Hf7SiO16 (P1), interstitial Be
functional: the study of a defect (r²SCAN, against HSE06's band edges)
defect formation energy for a midgap Fermi level, minimized over the allowed atomic chemical potentials: -0.68 eV
ΔEf of the interstitial (EF at mid-gap, μ of the pure element): -1.98 eV

InAuHo (P-62m, #189)
functional: r²SCAN
ΔEf: -0.87 eV per atom

Mg₂CaAs₂ (P-3m1, #164)
functional: G0W0 from r²SCAN (with r²SCAN's spin-orbit coupling added)
calculated smallest direct gap from G0W0 with spin-orbit coupling: 2.86 eV
calculated G0W0+SOC direct–fundamental gap difference: 0.44 eV

6H-silicon carbide (P6₃mc, #186), temperature: 300, carriers: electrons, doping: 19
functional: r²SCAN
P-wave modulus (AMSET input): 498 GPa

3R-CuLaO₂
functional: r²SCAN+rVV10
STH level depth: 0.97 eV
self-trapping energy of the hole polaron: 0.40 eV

ZrMoAl (Cmcm)
functional: r²SCAN
volume per atom: 17.9 Å³ per atom

UMoC2 (Pnma), (103) surface
functional: PBEsol
specific surface energy: 2.85 J m-2

Zr3Co8Al (R3m)
functional: r²SCAN
magnetic moment: 0.76 μ_B/atom